First-principles data

When F_O-H_i in α-quartz SiO2 (in its lowest form at each charge) is calculated with HSE06 hybrid DFT (remark: the pair may not be bound; energies and stresses disagree on it; not checked against measurements), the shift per unit pressure of the (0/-2) defect level measured from the valence band edge, ET − EV is -35 meV/GPa and the d(EC − ET)/dp, 0/-2 level is 140 meV/GPa.

We ran HSE06 hybrid DFT on a vacancy of La in rhombohedral LaAlO3 (R-3c) (in its lowest form at each charge) (remark: rough, as the host's stress is far from linear; not checked against measurements) and found that its shift per unit pressure of the (-2/-3) defect level measured from the valence band edge, ET − EV is 1 meV/GPa and its d(EC − ET)/dp, -2/-3 level is -10 meV/GPa.